Simulation summary

We ran MACE-MPA-0 (machine-learned potential) on the (010) surface of Cd1 Hg1 Te3 Zn1 (space group Cm) (4.6 Å thick film) and found that its surface energy is 0.12 J/m2.